r2SCAN+rVV10 gives Fd-3m ZnCr2O4(100) on Fd-3m Ge(100) a work of separation of 1.47 J/m², a shortest distance across of 1.81 Å and an interface dipole of 1.16 eV.

r2SCAN+rVV10 predicts that cubic LaPt2 (110) on top of cubic CdSe (110) has a shortest distance across of 2.66 Å and an interface dipole of -1.80 eV.

r2SCAN meta-GGA gives Cr/CdS (10-10) an interface energy of 1.07 J/m².

r2SCAN+rVV10 predicts that tetragonal Sn (101) on top of hexagonal Zr3Al3C5 (0001) has a work of separation of 2.02 J/m², a shortest distance across of 2.73 Å and a contact potential of 1.32 eV.

r2SCAN+rVV10 predicts that P-3m1 Sc2C(0001) on F-43m CdSe(110) has a shortest distance across of 2.65 Å and an interface dipole of -0.227 eV.

r2SCAN+rVV10 gives fcc Ag (110) on top of orthorhombic Ag2SO4 (011), coincidence cell 2 a shortest distance across of 2.40 Å and an interface dipole of -1.20 eV.

r2SCAN+rVV10 predicts that cubic VN (100) on top of tetragonal BaWO4 (001) has a shortest distance across of 2.44 Å and an interface dipole of 0.580 eV.

r2SCAN+rVV10 gives pyrite-type PdAs2 (111) on top of fcc Cu (111) a work of separation of 2.42 J/m², a shortest distance across of 2.33 Å and a contact potential of -0.00813 eV.

r2SCAN+rVV10 gives P6/mmm NbB2(10-11) on Pbca PdSe2(001) a shortest distance across of 2.02 Å and an interface dipole of -0.455 eV.

HSE06 with r2SCAN's spin-orbit shift predicts that 1L-BiI3/1L-InSe has a computed lower sheet's gap of 2.39 eV and a computed upper sheet's gap of 2.16 eV.

r2SCAN+rVV10 gives orthorhombic GeS (100) on top of monoclinic Al2O3 (100) a work of separation of 0.406 J/m², a shortest distance across of 3.00 Å and an interface dipole of -0.0867 eV.

r2SCAN+rVV10 predicts that YNiOs (space group Imma, orthorhombic) has a work of adhesion to Cu(111) by r2SCAN+rVV10 of 2.97 J/m² and a wetting ratio with Cu(111) by r2SCAN+rVV10 of 0.798.

r2SCAN+rVV10 gives single-layer SnSe in contact with PdTe2 a unrelaxed work of separation of 0.417 J/m², a spacing of 3.14 Å, a work function of the contact of 4.81 eV and a change of vacuum level on adding the sheet of -0.354 eV.

r2SCAN+rVV10 with HSE06 band edges gives orthorhombic Cs2S3 (110) contacted by cubic TiN (100) (remark: this method failed a lab check: a barrier's change between two metals on one substrate) an electron barrier of 0.455 eV and a hole barrier of 1.96 eV.

r2SCAN+rVV10 gives cubic NaCl (100) on top of mullite-type Bi2Al4O9 (001) a work of separation of 0.372 J/m², a shortest distance across of 2.38 Å and an interface dipole of 0.168 eV.

r2SCAN+rVV10 predicts that cubic Sc2O3 (110) on top of orthorhombic ScAlN2 (110) [wurtzite (10-10)] has a work of separation of 2.38 J/m², a shortest distance across of 1.87 Å and an interface dipole of -0.174 eV.

HSE06 + SOC predicts that the Al0.875In0.125N–Ga0.125Al0.875N heterointerface, (0001) orientation, at the in-plane lattice constant of Al0.875In0.125N (remark: this method failed a lab check: barrier for holes) has a hole barrier from the first layer into the second of 0.0387 eV.

r2SCAN+rVV10 with HSE06 band edges gives the trigonal Li2CeP2 (0001)/rhombohedral RbYS2 (0001) heterojunction a valence offset (film less substrate) of -0.469 eV and a conduction offset (film less substrate) of -2.25 eV.

HSE06 + SOC predicts that the Ga0.9375Al0.0625As–Ga0.6875In0.3125P heterointerface, (001) orientation, at the in-plane lattice constant of In0.4375Ga0.5625P has an electron barrier from the first layer into the second of 0.214 eV, a hole barrier from the first layer into the second of 0.400 eV, a computed first layer's gap of 1.39 eV and a computed second layer's gap of 2.01 eV.

r2SCAN+rVV10 predicts that GeI2 on PtTe2 has a binding energy of 12.1 meV/Å², a spacing of 3.80 Å and an interface dipole of -0.0865 eV.

r2SCAN+rVV10 gives orthorhombic Hf3AlN (001) on top of rhombohedral BaTiO3 (11-20) (remark: this method failed a lab check: work of separation) a work of separation of 2.66 J/m².

r2SCAN+rVV10 gives Sn(100) on Ta2C(01−12) (anti-CdI2 structure) a work of separation of 2.75 J/m², a work of adhesion (at most twice the metal's surface energy) of 1.19 J/m², a contact angle of 0 degrees and a spacing of 1.94 Å.

HSE06 + SOC predicts that the ZnSe0.8125S0.1875–ZnSe heterointerface, (001) orientation, at the in-plane lattice constant of GaAs has an electron barrier from the first layer into the second of -0.0124 eV, a hole barrier from the first layer into the second of -0.0680 eV, a computed first layer's gap of 2.40 eV and a computed second layer's gap of 2.32 eV.

r2SCAN+rVV10 with HSE06 band edges gives P63/mmc Nb4AlC3(0001) on P4mm PbTiO3(100) (remark: this method failed a lab check: a barrier's change between two metals on one substrate) an electron barrier of 0.218 eV and a hole barrier of 2.64 eV.

r2SCAN+rVV10 gives single-layer HfS2 in contact with Ti (0001) (remark: the sheet didn't stay whole) a unrelaxed work of separation of 3.52 J/m², a spacing of 1.81 Å, a work function of the contact of 4.70 eV and a change of vacuum level on adding the sheet of 0.234 eV.

r2SCAN meta-GGA gives Bi3Nb on top of a-SiO2 (remark: a learned potential made the glass) an effective work function of 4.06 eV, a work function of the parted electrode of 4.11 eV and a unrelaxed work of separation of 0.038 J/m².

HSE06 + SOC gives the Cd0.625Zn0.375Se–Zn0.5625Cd0.4375Se0.875Te0.125 heterointerface, (001) orientation, at the in-plane lattice constant of InP an electron barrier from the first layer into the second of 0.189 eV, a hole barrier from the first layer into the second of -0.207 eV, a computed first layer's gap of 1.62 eV and a computed second layer's gap of 1.60 eV.

r2SCAN+rVV10 with HSE06 band edges predicts that Pmc21 AlGaN2(100) [wurtzite (11-20)] on Fd-3m MgSc2S4(100) has a valence offset (film less substrate) of 0.412 eV and a conduction offset (film less substrate) of 2.19 eV.

r2SCAN+rVV10 with HSE06 band edges gives P63/mmc PtSn(10-10) on I-42d ZnCN2(110) (remark: this method failed a lab check: a barrier's change between two metals on one substrate) an electron barrier of 2.82 eV and a hole barrier of 2.10 eV.

r2SCAN+rVV10 predicts that fcc Pt (111) on top of tetragonal Co2B (101) has a work of separation of 4.60 J/m², a shortest distance across of 2.09 Å and a contact potential of 1.30 eV.

r2SCAN+rVV10 with HSE06 band edges predicts that hexagonal LiO (11-20) contacted by hexagonal V2AlC (0001) (remark: this method failed a lab check: a barrier's change between two metals on one substrate) has an electron barrier of 1.57 eV and a hole barrier of 2.79 eV.

r2SCAN+rVV10 predicts that C2/m In2Si2O7(110) on R-3m NaErS2(10-11), fit 2 has a work of separation of 1.05 J/m², a shortest distance across of 2.14 Å and an interface dipole of 0.567 eV.